First-principles data

orthorhombic Lu2BaSe4 in Pnma, #62 by r2SCAN+rVV10 → shear modulus 34 GPa, Young's modulus 86 GPa